According to rev-vdW-DF2, Hf(MeCp)2Me(OMe) adsorbed on bare Mo(110) (0.65 intact molecules per nm²) (remark: partly dissociated, with a bond stretched by over 18%; at best metastable, as a reacted form is lower in r2SCAN+rVV10) has a shortest Hf-Mo bond length between adsorbate and surface of 3.02 Å.
According to r²SCAN+rVV10, HfCp2Me2 adsorbed on bare β-Mo2N(001) (0.69 intact molecules per nm²) (remark: partly dissociated, with a bond stretched by over 18%; the surface is metastable, as it has a lower form) has a shortest Hf-Mo bond length between adsorbate and surface of 2.88 Å, a shortest C-Mo bond length between adsorbate and surface of 2.25 Å, a shortest Hf-N bond length between adsorbate and surface of 2.35 Å, a shortest H-Mo bond length between adsorbate and surface of 2.08 Å, a largest Hf-C bond length change upon adsorption of 1.797 Å and a maximum adsorption-induced C–C bond length change of 0.108 Å.